Compound, Symmetry, Method, Result
BaAgCuSiTe₄, "P3₁, No. 144", r2SCAN, volume per atom 32 Å^3/atom
Cu₂ZnP₈, "P2₁/c, No. 14", r2SCAN, calculated smallest valence-to-conduction band separation at the same k-point 0.93 eV
TaWO₅, "C2/c, No. 15", r2SCAN+U, total magnetic moment per atom 0.0 Bohr magnetons per atom
Zn2Sb3As, P21/c, r2SCAN, volume per atom 29 Å^3/atom